DFT results

La$_{4}$Si$_{4}$O$_{13}$ [P$\bar{1}$] | DFT-r2SCAN | formation energy per atom -3.39 eV atom⁻¹
Na$_{4}$Lu$_{3}$In(P$_{2}$S$_{6}$)$_{4}$ [R3] | r²SCAN+rVV10 | formation energy per atom -0.94 eV atom⁻¹